rev-vdW-DF2 gives STe<sub>2</sub>Ti<sub>2</sub> in P-3m1 a volume of 21.7 Å³/atom. r2SCAN+U+rVV10 gives FeNbCl8 in Cmcm an energy of formation of -1.27 eV/atom. r2SCAN+U gives BaBiFeO<sub>6</sub>Sr in F-43m a volume of 13.7 Å³/atom. DFT (r2SCAN) gives Ta4As3Te in P-6m2 a density of 12.19 g/cm³, an energy above competing phases of 149 meV/atom, a cohesive energy of 5.77 eV/atom and a states at Fermi level of 0.44 per eV per atom. DFT (r2SCAN) gives BeMnSi in Imm2 (non-spin-polarized) a density of 5.11 g/cm³, a cohesive energy of 3.95 eV/atom and a states at Fermi level of 0.84 per eV per atom. r2SCAN+rVV10 gives Al<sub>4</sub>Cs<sub>3</sub>F<sub>21</sub>Rh<sub>2</sub> in Cmcm an energy of formation of -3.19 eV/atom. DFT (r2SCAN) predicts that NSnTi<sub>2</sub> in P6<sub>3</sub>/mmc has an energy of formation of -1.16 eV/atom. Experimentally, Co3O4 (spinel, Fd-3m) has a density of 6.07 g/cm³. r2SCAN+U predicts that Co<sub>3</sub>O<sub>4</sub> (tricobalt tetroxide) in I222 has a density of 4.42 g/cm³ and an energy above competing phases of 287 meV/atom.